Relaxed structures from a DFT study of the reaction Al-N-H* + AlMe3 → Al-N-AlMe2* + CH4 (next cycle's ligand exchange; following N-H* + AlMe3 → N-AlMe2* + CH4 and then N-AlMe2* + NH3 → N-AlMe(NH2)* + CH4 and then N-AlMe(NH2)* + NH3 → N-Al(NH2)2* + CH4; the grafted Al is bonded to one N and two NH2 of the surface) on β-Si3N4(0001) with 6.0 NH2 and 6.0 NH per nm²

They can include metastable forms, forms that only their symmetry keeps from distorting, and reference structures, such as a clean host or a free molecule. Many lattices were held, and may come from another functional. Learned potentials proposed many of the starting structures, and made any amorphous part.

A slab (1 Al, 48 H, 71 N and 45 Si atoms), relaxed in r2SCAN+rVV10 with the first 60 atoms held:
165
Lattice="13.1581 0 0 -6.5791 11.3953 0 0 0 27.5" pbc="T T F"
H 10.907 0.976 6
H 6.859 1.361 6
H 1.971 1.461 6
H 4.328 4.775 6
H 0.28 5.159 6
H 8.55 5.26 6
H -2.251 8.573 6
H 6.859 8.958 6
H 1.971 9.058 6
H 4.546 1.866 6.36
H -0.657 2.727 6.36
H 9.268 3.005 6.359
H -2.033 5.664 6.36
H 5.922 6.525 6.36
H 2.69 6.803 6.359
H 4.546 9.463 6.36
H -0.657 10.323 6.36
H -3.89 10.602 6.359
N 8.772 0 7.197
Si 10.487 0.212 7.197
Si 7.731 1.378 7.197
Si 1.52 2.207 7.197
N -0.203 2.392 7.197
N 4.609 2.426 7.197
N 8.752 2.779 7.197
N 2.193 3.798 7.197
Si 3.908 4.011 7.197
Si 1.152 5.177 7.197
Si 8.099 6.006 7.197
N -1.97 6.225 7.197
N 6.376 6.19 7.197
N 2.173 6.577 7.197
N -4.386 7.597 7.197
Si -2.672 7.809 7.197
Si 7.731 8.975 7.197
Si 1.52 9.804 7.197
N -0.203 9.989 7.197
N 4.609 10.023 7.197
N -4.406 10.375 7.197
N 4.386 0 8.649
N 10.985 1.02 8.649
N 1.97 1.372 8.649
N 6.782 1.406 8.649
Si 5.059 1.591 8.649
Si -1.152 2.42 8.649
Si 9.251 3.586 8.649
N -2.193 3.798 8.649
N 4.406 4.818 8.649
N 0.203 5.205 8.649
N 8.549 5.171 8.649
Si -1.52 5.39 8.649
Si 5.427 6.218 8.649
Si 2.672 7.384 8.649
N 4.386 7.597 8.649
N -2.173 8.617 8.649
N 1.97 8.969 8.649
N 6.782 9.003 8.649
Si 5.059 9.188 8.649
Si -1.152 10.017 8.649
Si -3.908 11.183 8.649
N 8.773 0.003 10.117
Si 10.495 0.202 10.095
Si 7.742 1.393 10.097
Si 1.508 2.207 10.101
N -0.214 2.401 10.089
N 4.611 2.405 10.091
N 8.757 2.8 10.096
N 2.192 3.797 10.125
Si 3.913 3.997 10.106
Si 1.159 5.186 10.102
Si 8.086 6.01 10.102
N -1.96 6.214 10.096
N 6.361 6.192 10.097
N 2.183 6.588 10.094
N -4.387 7.602 10.137
Si -2.665 7.798 10.104
Si 7.731 8.988 10.1
Si 1.51 9.81 10.091
N -0.217 9.977 10.099
N 4.613 10.01 10.102
N -4.401 10.387 10.098
N 10.989 1.021 11.53
N 6.793 1.407 11.544
Si 5.075 1.56 11.539
Si -1.159 2.417 11.548
Si 2.678 7.398 11.546
N 1.976 8.978 11.538
N 1.958 1.372 11.553
Si 9.247 3.613 11.558
N -2.19 3.808 11.649
N 4.409 4.792 11.563
N 0.223 5.239 11.563
N 8.537 5.191 11.559
Si -1.499 5.394 11.562
Si 5.408 6.203 11.553
N 4.388 7.601 11.647
N -2.168 8.59 11.568
N 6.779 9.013 11.551
Si 5.051 9.212 11.594
Si -1.147 9.985 11.569
Si -3.915 11.193 11.562
N -2.189 11.365 11.654
N -0.142 2.431 12.922
N 4.566 2.402 12.916
N 8.734 2.756 12.942
N 6.419 6.225 12.928
N -2.022 6.252 12.95
Si 10.506 0.234 12.996
Si 7.722 1.382 13.005
Si 1.552 2.223 13.012
Si 3.929 3.973 13.035
Si 1.166 5.167 13.019
Si 8.103 6.003 13.028
N 2.188 6.544 12.951
Si -2.692 7.821 13.028
Si 7.709 8.951 12.99
Si 1.59 9.846 12.973
N -0.12 9.986 12.956
N 4.564 10.049 12.993
N -4.432 10.324 12.953
N 8.789 0.034 13.135
N 2.211 3.811 13.147
N 8.754 7.599 13.201
H 4.154 1.776 13.607
H 9.517 2.648 13.595
H -0.477 3.115 13.603
H -2.436 5.61 13.626
H 2.934 6.579 13.647
H -3.661 10.252 13.621
H -0.441 10.7 13.617
H 5.909 6.543 13.746
N 10.873 1.24 14.355
N 6.733 1.262 14.419
N 2.124 1.419 14.422
N 0.171 5.09 14.427
N 8.65 5.184 14.441
N -2.262 8.743 14.426
N 2.238 9.039 14.415
N 6.664 9.038 14.45
H 11.847 1.47 14.5
N 4.518 4.541 14.539
H 1.864 8.098 14.516
H -1.284 8.972 14.547
H 1.867 0.466 14.623
H 6.029 1.971 14.572
H 8.405 4.211 14.566
H 5.529 4.456 14.582
H -0.505 5.826 14.577
Al 4.443 9.147 14.627
H 4.302 5.501 14.817
H 6.724 9.994 14.801
H 10.456 0.868 15.202
H 2.26 1.985 15.247
N 4.377 7.394 15.249
H 7.075 8.461 15.181
H 1.996 9.588 15.24
H 7.252 1.07 15.267
H 0.655 4.837 15.278
H 8.637 5.704 15.307
H -2.68 8.424 15.29
H 5.173 7.132 15.826
H 3.568 7.222 15.842
N 4.393 10.239 16.122
H 4.991 11.041 16.266
H 4.369 9.735 17.002

A slab (2 Al, 3 C, 57 H, 71 N and 45 Si atoms), relaxed in r2SCAN+rVV10 with the first 60 atoms held:
178
Lattice="13.1581 0 0 -6.5791 11.3953 0 0 0 27.5" pbc="T T F"
H 10.907 0.976 6
H 6.859 1.361 6
H 1.971 1.461 6
H 4.328 4.775 6
H 0.28 5.159 6
H 8.55 5.26 6
H -2.251 8.573 6
H 6.859 8.958 6
H 1.971 9.058 6
H 4.546 1.866 6.36
H -0.657 2.727 6.36
H 9.268 3.005 6.359
H -2.033 5.664 6.36
H 5.922 6.525 6.36
H 2.69 6.803 6.359
H 4.546 9.463 6.36
H -0.657 10.323 6.36
H -3.89 10.602 6.359
N 8.772 0 7.197
Si 10.487 0.212 7.197
Si 7.731 1.378 7.197
Si 1.52 2.207 7.197
N -0.203 2.392 7.197
N 4.609 2.426 7.197
N 8.752 2.779 7.197
N 2.193 3.798 7.197
Si 3.908 4.011 7.197
Si 1.152 5.177 7.197
Si 8.099 6.006 7.197
N -1.97 6.225 7.197
N 6.376 6.19 7.197
N 2.173 6.577 7.197
N -4.386 7.597 7.197
Si -2.672 7.809 7.197
Si 7.731 8.975 7.197
Si 1.52 9.804 7.197
N -0.203 9.989 7.197
N 4.609 10.023 7.197
N -4.406 10.375 7.197
N 4.386 0 8.649
N 10.985 1.02 8.649
N 1.97 1.372 8.649
N 6.782 1.406 8.649
Si 5.059 1.591 8.649
Si -1.152 2.42 8.649
Si 9.251 3.586 8.649
N -2.193 3.798 8.649
N 4.406 4.818 8.649
N 0.203 5.205 8.649
N 8.549 5.171 8.649
Si -1.52 5.39 8.649
Si 5.427 6.218 8.649
Si 2.672 7.384 8.649
N 4.386 7.597 8.649
N -2.173 8.617 8.649
N 1.97 8.969 8.649
N 6.782 9.003 8.649
Si 5.059 9.188 8.649
Si -1.152 10.017 8.649
Si -3.908 11.183 8.649
N 8.771 0.001 10.124
Si 10.492 0.204 10.095
Si 7.737 1.392 10.1
Si 1.51 2.206 10.104
N -0.213 2.4 10.085
N 4.614 2.406 10.095
N 8.755 2.796 10.093
N 2.194 3.797 10.129
Si 3.915 3.997 10.11
Si 1.158 5.184 10.102
Si 8.088 6.012 10.1
N -1.962 6.217 10.093
N 6.361 6.195 10.095
N 2.187 6.586 10.094
N -4.386 7.604 10.138
Si -2.663 7.801 10.106
Si 7.734 8.99 10.099
Si 1.509 9.807 10.09
N -0.216 9.979 10.1
N 4.609 10.007 10.101
N -4.398 10.388 10.099
N 10.987 1.026 11.526
Si -1.157 2.421 11.543
N 8.544 5.186 11.55
N 1.977 8.971 11.538
N 6.779 9.013 11.548
N 1.954 1.371 11.555
N 6.793 1.411 11.55
Si 5.072 1.572 11.553
Si 9.25 3.607 11.552
N -2.191 3.807 11.639
N 4.411 4.797 11.565
N 0.215 5.232 11.553
Si -1.505 5.393 11.556
Si 5.414 6.2 11.551
Si 2.673 7.388 11.551
N -2.163 8.595 11.568
Si 5.054 9.215 11.589
Si -1.144 9.991 11.574
Si -3.913 11.196 11.565
N 4.388 7.598 11.687
N -2.186 11.372 11.665
N -0.146 2.434 12.912
N 4.556 2.426 12.924
N 8.742 2.753 12.936
N 6.453 6.233 12.909
N -2.027 6.253 12.94
Si 10.51 0.252 12.997
Si 7.724 1.386 13.013
Si 1.545 2.214 13.024
Si 1.135 5.145 13.022
Si 8.14 5.999 13.021
N 2.17 6.525 12.952
Si -2.681 7.825 13.031
Si 7.715 8.947 12.983
Si 1.599 9.851 12.966
N -0.109 9.989 12.961
N 4.568 10.062 12.983
N -4.428 10.317 12.953
N 8.795 0.035 13.146
Si 3.916 4.005 13.055
N 2.202 3.805 13.165
N 8.764 7.602 13.202
H 4.168 1.796 13.625
H 9.513 2.674 13.606
H -0.487 3.104 13.604
H -2.422 5.614 13.631
H 2.971 6.371 13.56
H -3.653 10.236 13.616
H -0.429 10.706 13.62
H 6.027 6.707 13.693
N 10.899 1.228 14.366
N 6.733 1.278 14.419
N 2.062 1.4 14.428
H 5.494 4.831 14.352
N 0.126 5.062 14.412
N 8.678 5.176 14.43
H 1.925 8.028 14.382
N -2.25 8.743 14.427
N 2.271 8.992 14.386
N 6.646 9.013 14.438
H 11.872 1.462 14.515
N 4.479 4.779 14.469
H 1.915 0.419 14.586
H 6.045 2.004 14.573
H 8.38 4.218 14.559
H -0.536 5.808 14.571
H -1.275 8.975 14.553
Al 4.405 9.173 14.593
H 6.697 9.974 14.78
H 4.382 6.44 14.879
H 10.47 0.874 15.214
H 2.367 1.911 15.242
H 7.08 8.457 15.176
H 1.949 9.46 15.234
H 7.234 1.08 15.277
H 0.609 4.808 15.265
H 8.617 5.694 15.297
H -2.672 8.435 15.293
N 4.389 7.39 15.389
H 3.57 7.306 15.994
H 5.171 7.296 16.038
H 4.487 1.637 16.093
N 4.386 10.159 16.134
H 2.103 5.932 16.234
Al 4.247 4.322 16.327
H 4.993 10.943 16.323
H 6.473 5.831 16.499
C 4.12 2.38 16.811
C 2.608 5.302 16.983
H 4.175 9.727 17.025
H 3.109 2.062 17.105
C 5.973 5.047 17.092
H 6.716 4.238 17.159
H 1.837 4.606 17.344
H 4.731 2.249 17.715
H 2.827 5.955 17.841
H 5.874 5.441 18.112

A slab (2 Al, 3 C, 57 H, 71 N and 45 Si atoms), relaxed in r2SCAN+rVV10 with the first 60 atoms held:
178
Lattice="13.1581 0 0 -6.5791 11.3953 0 0 0 27.5" pbc="T T F"
H 10.907 0.976 6
H 6.859 1.361 6
H 1.971 1.461 6
H 4.328 4.775 6
H 0.28 5.159 6
H 8.55 5.26 6
H -2.251 8.573 6
H 6.859 8.958 6
H 1.971 9.058 6
H 4.546 1.866 6.36
H -0.657 2.727 6.36
H 9.268 3.005 6.359
H -2.033 5.664 6.36
H 5.922 6.525 6.36
H 2.69 6.803 6.359
H 4.546 9.463 6.36
H -0.657 10.323 6.36
H -3.89 10.602 6.359
N 8.772 0 7.197
Si 10.487 0.212 7.197
Si 7.731 1.378 7.197
Si 1.52 2.207 7.197
N -0.203 2.392 7.197
N 4.609 2.426 7.197
N 8.752 2.779 7.197
N 2.193 3.798 7.197
Si 3.908 4.011 7.197
Si 1.152 5.177 7.197
Si 8.099 6.006 7.197
N -1.97 6.225 7.197
N 6.376 6.19 7.197
N 2.173 6.577 7.197
N -4.386 7.597 7.197
Si -2.672 7.809 7.197
Si 7.731 8.975 7.197
Si 1.52 9.804 7.197
N -0.203 9.989 7.197
N 4.609 10.023 7.197
N -4.406 10.375 7.197
N 4.386 0 8.649
N 10.985 1.02 8.649
N 1.97 1.372 8.649
N 6.782 1.406 8.649
Si 5.059 1.591 8.649
Si -1.152 2.42 8.649
Si 9.251 3.586 8.649
N -2.193 3.798 8.649
N 4.406 4.818 8.649
N 0.203 5.205 8.649
N 8.549 5.171 8.649
Si -1.52 5.39 8.649
Si 5.427 6.218 8.649
Si 2.672 7.384 8.649
N 4.386 7.597 8.649
N -2.173 8.617 8.649
N 1.97 8.969 8.649
N 6.782 9.003 8.649
Si 5.059 9.188 8.649
Si -1.152 10.017 8.649
Si -3.908 11.183 8.649
N 8.772 -0.001 10.123
Si 10.496 0.197 10.096
Si 7.743 1.393 10.098
Si 1.509 2.209 10.098
N -0.214 2.397 10.088
N 4.618 2.414 10.093
N 8.759 2.798 10.095
N 2.192 3.8 10.124
Si 3.914 4.002 10.115
Si 1.155 5.184 10.098
Si 8.091 6.008 10.103
N -1.965 6.215 10.091
N 6.362 6.198 10.103
N 2.182 6.583 10.09
N -4.39 7.604 10.137
Si -2.668 7.799 10.102
Si 7.727 8.989 10.11
Si 1.509 9.806 10.088
N -0.215 9.975 10.097
N 4.613 10.003 10.109
N -4.401 10.386 10.091
N 10.993 1.01 11.534
N 1.965 1.371 11.543
N 6.8 1.417 11.549
Si 5.082 1.574 11.542
Si -1.158 2.41 11.547
N 0.21 5.236 11.548
Si 2.673 7.386 11.541
N 1.965 8.964 11.537
Si -3.891 11.201 11.538
Si 9.252 3.61 11.556
N -2.187 3.799 11.645
N 4.399 4.795 11.583
N 8.566 5.194 11.552
Si -1.513 5.391 11.555
Si 5.412 6.2 11.562
N -2.169 8.593 11.564
N 6.779 9.017 11.576
Si 5.048 9.205 11.607
Si -1.149 9.985 11.564
N -2.171 11.378 11.633
N 4.38 7.594 11.654
N -0.146 2.413 12.921
N 4.56 2.404 12.927
N 8.747 2.747 12.941
N -2.047 6.251 12.935
N 2.175 6.518 12.946
N -4.369 10.328 12.916
Si 10.504 0.234 13.002
Si 7.727 1.381 13.01
Si 1.547 2.206 13.005
Si 1.134 5.14 13.009
Si 8.103 6.005 13.023
N 6.403 6.172 12.961
Si -2.71 7.823 13.021
Si 7.728 8.999 13.018
Si 1.575 9.845 12.958
N -0.129 9.985 12.957
N 4.527 10.029 13.006
N 8.785 0.023 13.141
N 2.191 3.797 13.138
Si 3.907 3.976 13.063
N 8.731 7.608 13.189
H 4.129 1.767 13.599
H 9.523 2.65 13.605
H -0.469 3.112 13.595
H -2.464 5.613 13.614
H 5.919 5.576 13.648
H 2.953 6.454 13.598
H -3.613 10.274 13.599
H -0.445 10.704 13.615
H 1.885 7.987 14.342
N 10.89 1.211 14.371
N 6.737 1.25 14.419
N 2.124 1.399 14.415
N 0.105 5.041 14.383
N 8.645 5.18 14.432
N -2.268 8.728 14.426
N 2.192 8.963 14.393
H 11.859 1.48 14.478
H 8.406 4.203 14.539
N 4.486 4.63 14.526
H -0.579 5.776 14.505
H 5.404 7.145 14.466
H -1.284 8.928 14.546
N 6.784 9.245 14.486
H 1.875 0.437 14.588
H 6.007 1.934 14.56
Al 4.2 9.173 14.623
H 6.671 10.246 14.626
H 5.292 4.071 14.804
H 10.531 0.787 15.224
H 0.594 4.856 15.249
N 4.731 7.442 15.185
H 1.788 9.38 15.231
H 7.249 1.067 15.273
H 2.147 1.956 15.259
H 8.552 5.688 15.301
H -2.678 8.389 15.288
H 7.287 8.881 15.292
H 5.341 7.77 15.937
Al 4.142 5.755 15.964
H 1.599 6.543 16.058
N 4.136 10.205 16.144
H -0.371 10.401 16.35
H 4.943 10.721 16.472
C 2.327 6.04 16.703
H 6.514 5.269 16.931
H 3.734 9.761 16.964
H 1.301 10.564 16.958
H 1.851 5.119 17.066
H 0.444 9.002 17.113
C 0.331 10.088 17.125
C 5.5 5.348 17.351
H 2.444 6.676 17.593
H 5.31 4.399 17.867
H 5.55 6.109 18.142
H -0.046 10.395 18.1

A slab (2 Al, 3 C, 57 H, 71 N and 45 Si atoms), relaxed in r2SCAN+rVV10 with the first 60 atoms held:
178
Lattice="13.1581 0 0 -6.5791 11.3953 0 0 0 27.5" pbc="T T F"
H 10.907 0.976 6
H 6.859 1.361 6
H 1.971 1.461 6
H 4.328 4.775 6
H 0.28 5.159 6
H 8.55 5.26 6
H -2.251 8.573 6
H 6.859 8.958 6
H 1.971 9.058 6
H 4.546 1.866 6.36
H -0.657 2.727 6.36
H 9.268 3.005 6.359
H -2.033 5.664 6.36
H 5.922 6.525 6.36
H 2.69 6.803 6.359
H 4.546 9.463 6.36
H -0.657 10.323 6.36
H -3.89 10.602 6.359
N 8.772 0 7.197
Si 10.487 0.212 7.197
Si 7.731 1.378 7.197
Si 1.52 2.207 7.197
N -0.203 2.392 7.197
N 4.609 2.426 7.197
N 8.752 2.779 7.197
N 2.193 3.798 7.197
Si 3.908 4.011 7.197
Si 1.152 5.177 7.197
Si 8.099 6.006 7.197
N -1.97 6.225 7.197
N 6.376 6.19 7.197
N 2.173 6.577 7.197
N -4.386 7.597 7.197
Si -2.672 7.809 7.197
Si 7.731 8.975 7.197
Si 1.52 9.804 7.197
N -0.203 9.989 7.197
N 4.609 10.023 7.197
N -4.406 10.375 7.197
N 4.386 0 8.649
N 10.985 1.02 8.649
N 1.97 1.372 8.649
N 6.782 1.406 8.649
Si 5.059 1.591 8.649
Si -1.152 2.42 8.649
Si 9.251 3.586 8.649
N -2.193 3.798 8.649
N 4.406 4.818 8.649
N 0.203 5.205 8.649
N 8.549 5.171 8.649
Si -1.52 5.39 8.649
Si 5.427 6.218 8.649
Si 2.672 7.384 8.649
N 4.386 7.597 8.649
N -2.173 8.617 8.649
N 1.97 8.969 8.649
N 6.782 9.003 8.649
Si 5.059 9.188 8.649
Si -1.152 10.017 8.649
Si -3.908 11.183 8.649
N 8.775 0.002 10.122
Si 10.498 0.201 10.097
Si 7.742 1.393 10.099
Si 1.508 2.206 10.102
N -0.215 2.401 10.089
N 4.613 2.405 10.092
N 8.756 2.801 10.097
N 2.192 3.796 10.125
Si 3.913 3.996 10.107
Si 1.158 5.185 10.101
Si 8.086 6.012 10.102
N -1.961 6.215 10.096
N 6.361 6.193 10.098
N 2.183 6.586 10.091
N -4.388 7.604 10.138
Si -2.666 7.799 10.105
Si 7.73 8.99 10.103
Si 1.51 9.81 10.088
N -0.216 9.977 10.098
N 4.613 10.009 10.101
N -4.401 10.388 10.097
N 10.997 1.016 11.534
N 6.797 1.405 11.546
Si 5.078 1.559 11.539
Si -1.159 2.419 11.549
Si 2.679 7.395 11.541
N 1.976 8.976 11.532
N 1.957 1.369 11.552
Si 9.243 3.617 11.555
N 4.408 4.792 11.563
N 0.221 5.24 11.561
N 8.538 5.196 11.561
Si -1.502 5.397 11.562
Si 5.41 6.199 11.555
N -2.168 8.59 11.57
N 6.778 9.017 11.555
Si 5.05 9.212 11.592
Si -1.146 9.983 11.571
Si -3.912 11.192 11.562
N -2.193 3.808 11.652
N 4.388 7.599 11.654
N -2.186 11.365 11.652
N 4.568 2.403 12.912
N -0.135 2.45 12.92
N 8.722 2.759 12.937
N 6.42 6.218 12.93
N -2.028 6.255 12.948
N 2.197 6.531 12.944
Si 10.505 0.237 13.003
Si 7.713 1.381 13.017
Si 1.559 2.22 13.013
Si 3.931 3.971 13.037
Si 1.166 5.161 13.015
Si 8.105 6.005 13.035
Si -2.693 7.826 13.036
Si 7.705 8.956 12.998
Si 1.592 9.849 12.963
N -0.115 9.986 12.955
N 4.546 10.044 12.99
N -4.428 10.322 12.952
N 2.213 3.809 13.145
N 8.79 0.037 13.157
N 8.75 7.603 13.21
H 4.172 1.778 13.613
H 9.487 2.713 13.609
H -0.44 3.178 13.571
H -2.434 5.612 13.629
H 2.959 6.532 13.623
H -3.658 10.253 13.622
H -0.441 10.692 13.621
H 5.912 6.528 13.753
N 10.948 1.179 14.366
N 6.724 1.259 14.421
N 2.128 1.415 14.421
H 11.838 1.647 14.421
N 0.167 5.086 14.42
N 8.65 5.186 14.448
H 1.919 8.026 14.361
N -2.26 8.745 14.43
N 2.248 8.993 14.375
N 4.509 4.536 14.542
N 6.65 9.071 14.451
H 1.874 0.461 14.619
H 6.023 1.964 14.599
H 8.367 4.232 14.615
H 5.519 4.46 14.61
H -0.506 5.826 14.569
H -1.284 8.969 14.572
Al 4.316 9.095 14.584
H 6.655 10.057 14.711
H 4.267 5.477 14.852
H 10.328 1.341 15.145
H 7.11 8.58 15.217
H 1.882 9.427 15.228
H 7.204 0.986 15.27
H 2.254 1.977 15.251
H 0.648 4.839 15.274
H 8.702 5.725 15.301
N 4.369 7.387 15.285
H -2.694 8.452 15.295
H 5.208 7.13 15.798
H 4.767 11.125 15.848
H 3.603 7.213 15.933
N 4.352 10.234 16.134
H 0.487 10.297 16.294
H 8.839 1.798 16.408
H 5.01 9.804 16.784
H 1.094 8.843 17.104
C 1.124 9.942 17.117
C 9.363 1.382 17.281
H 10.335 1.893 17.339
Al 2.919 10.789 17.424
H 0.581 10.229 18.03
H 8.793 1.739 18.149
C 3.685 10.153 19.136
H 3.809 9.061 19.161
H 4.671 10.585 19.355
H 3.048 10.403 19.993

A slab (2 Al, 3 C, 57 H, 71 N and 45 Si atoms), relaxed in r2SCAN+rVV10 with the first 60 atoms held:
178
Lattice="13.1581 0 0 -6.5791 11.3953 0 0 0 27.5" pbc="T T F"
H 10.907 0.976 6
H 6.859 1.361 6
H 1.971 1.461 6
H 4.328 4.775 6
H 0.28 5.159 6
H 8.55 5.26 6
H -2.251 8.573 6
H 6.859 8.958 6
H 1.971 9.058 6
H 4.546 1.866 6.36
H -0.657 2.727 6.36
H 9.268 3.005 6.359
H -2.033 5.664 6.36
H 5.922 6.525 6.36
H 2.69 6.803 6.359
H 4.546 9.463 6.36
H -0.657 10.323 6.36
H -3.89 10.602 6.359
N 8.772 0 7.197
Si 10.487 0.212 7.197
Si 7.731 1.378 7.197
Si 1.52 2.207 7.197
N -0.203 2.392 7.197
N 4.609 2.426 7.197
N 8.752 2.779 7.197
N 2.193 3.798 7.197
Si 3.908 4.011 7.197
Si 1.152 5.177 7.197
Si 8.099 6.006 7.197
N -1.97 6.225 7.197
N 6.376 6.19 7.197
N 2.173 6.577 7.197
N -4.386 7.597 7.197
Si -2.672 7.809 7.197
Si 7.731 8.975 7.197
Si 1.52 9.804 7.197
N -0.203 9.989 7.197
N 4.609 10.023 7.197
N -4.406 10.375 7.197
N 4.386 0 8.649
N 10.985 1.02 8.649
N 1.97 1.372 8.649
N 6.782 1.406 8.649
Si 5.059 1.591 8.649
Si -1.152 2.42 8.649
Si 9.251 3.586 8.649
N -2.193 3.798 8.649
N 4.406 4.818 8.649
N 0.203 5.205 8.649
N 8.549 5.171 8.649
Si -1.52 5.39 8.649
Si 5.427 6.218 8.649
Si 2.672 7.384 8.649
N 4.386 7.597 8.649
N -2.173 8.617 8.649
N 1.97 8.969 8.649
N 6.782 9.003 8.649
Si 5.059 9.188 8.649
Si -1.152 10.017 8.649
Si -3.908 11.183 8.649
N 8.774 0.003 10.121
Si 10.497 0.202 10.096
Si 7.742 1.393 10.099
Si 1.508 2.206 10.101
N -0.215 2.402 10.088
N 4.613 2.406 10.092
N 8.756 2.801 10.097
N 2.192 3.797 10.124
Si 3.913 3.996 10.107
Si 1.158 5.185 10.101
Si 8.086 6.012 10.103
N -1.961 6.214 10.096
N 6.361 6.194 10.098
N 2.183 6.586 10.092
N -4.388 7.604 10.138
Si -2.665 7.799 10.106
Si 7.73 8.99 10.102
Si 1.51 9.81 10.088
N -0.217 9.977 10.099
N 4.613 10.009 10.101
N -4.401 10.388 10.097
N 10.995 1.018 11.531
N 6.796 1.405 11.545
Si 5.077 1.559 11.54
Si -1.159 2.419 11.548
Si 2.679 7.395 11.541
N 1.978 8.976 11.532
N 1.957 1.369 11.552
Si 9.243 3.617 11.556
N 4.408 4.793 11.563
N 0.221 5.239 11.561
N 8.538 5.195 11.561
Si -1.502 5.396 11.563
Si 5.411 6.2 11.555
N -2.169 8.59 11.57
N 6.778 9.016 11.554
Si 5.051 9.213 11.592
Si -1.146 9.983 11.572
Si -3.912 11.191 11.562
N -2.192 3.808 11.651
N 4.388 7.6 11.655
N -2.186 11.365 11.653
N -0.136 2.446 12.919
N 4.57 2.404 12.914
N 8.723 2.759 12.938
N 6.42 6.22 12.93
N -2.026 6.255 12.949
N 2.195 6.532 12.945
Si 10.505 0.24 13
Si 7.714 1.382 13.015
Si 1.558 2.22 13.013
Si 3.93 3.972 13.037
Si 1.165 5.16 13.016
Si 8.106 6.003 13.036
Si -2.692 7.826 13.036
Si 7.705 8.954 12.996
Si 1.594 9.85 12.963
N -0.114 9.984 12.956
N 4.55 10.048 12.99
N -4.428 10.322 12.952
N 2.213 3.809 13.143
N 8.79 0.037 13.153
N 8.751 7.602 13.21
H 4.172 1.779 13.614
H 9.495 2.699 13.603
H -0.446 3.166 13.576
H -2.428 5.613 13.632
H 2.957 6.532 13.625
H -3.658 10.251 13.621
H -0.439 10.691 13.622
H 5.912 6.525 13.754
N 10.931 1.199 14.356
N 6.724 1.254 14.419
N 2.128 1.416 14.421
H 11.837 1.631 14.446
N 0.167 5.082 14.421
N 8.649 5.185 14.449
H 1.927 8.033 14.372
N -2.261 8.745 14.43
N 2.255 9 14.379
N 4.508 4.54 14.542
N 6.65 9.069 14.45
H 1.875 0.462 14.621
H 6.024 1.96 14.599
H 8.376 4.226 14.608
H 5.518 4.457 14.611
H -0.498 5.826 14.578
H -1.285 8.964 14.576
Al 4.329 9.102 14.585
H 6.668 10.054 14.715
H 4.272 5.483 14.851
H 10.327 1.302 15.157
H 2.255 1.979 15.25
H 7.105 8.569 15.213
H 1.891 9.438 15.23
H 7.208 0.986 15.267
H 0.651 4.826 15.272
H 8.692 5.718 15.306
N 4.375 7.395 15.291
H -2.703 8.457 15.293
H 5.211 7.133 15.804
H 3.606 7.217 15.934
H 4.816 11.129 15.857
N 4.38 10.247 16.135
H 0.527 10.263 16.349
H 8.826 1.826 16.39
H 5.027 9.801 16.785
H 1.193 8.832 17.152
C 1.185 9.93 17.165
C 9.369 1.419 17.255
H 10.331 1.949 17.299
Al 2.96 10.83 17.432
H 8.805 1.767 18.131
H 0.644 10.2 18.083
C 3.768 10.266 19.149
H 3.971 9.187 19.191
H 4.72 10.771 19.361
H 3.115 10.481 20.004
